{"formula": "trigonal NiCuC", "sg": "P-3m1", "xc": "DFT (r2SCAN)", "G-modulus [GPa]": 76, "elastic modulus [GPa]": 202}
{"formula": "cubic Ba3ZnO4", "sg": "I-43d", "xc": "a learned potential, on slabs that it relaxed and DFT didn't", "⟨γ⟩_Wulff (MLIP-relaxed slabs, not DFT-relaxed) [J/m²]": 0.47, "percentage area of the dominant form in the equilibrium habit, from slabs optimised with a machine-learned interatomic potential and not DFT [%]": 100, "equilibrium morphology flatness from MLFF-optimised slabs without DFT re-optimisation": 1, "Wulff shape elongation (MLIP-relaxed slabs, no DFT relaxation)": 1, "Wulff shape sphericity (MLIP-relaxed slabs, no DFT relaxation)": 0.81}
{"formula": "LiInP2Se6", "sg": "P-31c", "xc": "r²SCAN+rVV10", "cell volume per atom [Å3/atom]": 24.0}
{"formula": "monoclinic HfMo7N12", "sg": "Cm", "xc": "DFT (r2SCAN)", "magnetic moment per atom [Bohr magnetons per atom]": 0.00}